Rb3CuF5 in P4/mbm was studied in r2SCAN+U, where its V/N equals 19.0 A^3/atom.